C_2O≡Si• near the interface of SiO₂ on 3C-SiC(001), 0.8 Å into the 3C-SiC from interface 2; HISS (remark: one site in one model; one charge is only metastable; the same calculation in HSE06 failed its lab check); transition level above valence band of 3C-SiC (0/-1) 3.44 eV